{"compound": "ordered Cs0.5Na0.5VO3", "space_group": "C2/c", "method": "r2SCAN", "volume [A^3/atom]": 18.6}
{"compound": "BiHf3", "space_group": "Cmcm", "method": "r2SCAN", "volume [A^3/atom]": 23.0}